Simulation summary

With PBEsol, we obtain for ordered Mg0.8Hg0.2O in I4/m a lowest optical phonon at the zone centre (negative if imaginary) of 104.2 cm⁻¹, a mean electronic relative permittivity of 4.639, a mean lattice thermal conductivity at 300 K of 3.887 W/(m K), a lattice thermal conductivity across the c axis at 300 K of 3.983 W/(m K), a lattice thermal conductivity along the c axis at 300 K of 3.695 W/(m K) and a mean lattice thermal conductivity at 300 K with a single isotope of each element of 3.921 W/(m K).
Calculations on ordered In0.5Al0.5Ge in P4/mmm with PBEsol yield a lowest optical phonon at the zone centre (negative if imaginary) of 50.30 cm⁻¹.
Calculations on Ca2FeCo3Si2P2 in C2 (-2.4% biaxial strain in the (001) plane) with PBEsol yield a lowest optical phonon at the zone centre (negative if imaginary) of 175.1 cm⁻¹.
Calculations on ordered CdSiAs0.5P1.5 in C2 with PET-MAD-S 1.6 (machine-learned potential) yield a lowest optical phonon at the zone centre (negative if imaginary) of 63.60 cm⁻¹.
Calculations on Ti3SiC in Pm-3m with HSE06 yield a lowest optical phonon at the zone centre (negative if imaginary) of 72.34 cm⁻¹.
With PBEsol, we obtain for YScN2 in Pmmn (+1.5% (001) biaxial strain, out-of-plane dimension fixed) (remark: doubtful: two programs disagree under PBEsol) a lowest optical phonon at the zone centre (negative if imaginary) of -25.41 cm⁻¹.
Calculations on MgCdZnSe3 in P3m1 with HSE06 yield a lowest optical phonon at the zone centre (negative if imaginary) of 41.28 cm⁻¹.
Calculations on Bi2OS2 in P4/nmm (+3% (001) biaxial strain, out-of-plane dimension fixed) with HSE06+D3 yield a lowest optical phonon at the zone centre (negative if imaginary) of -116.7 cm⁻¹.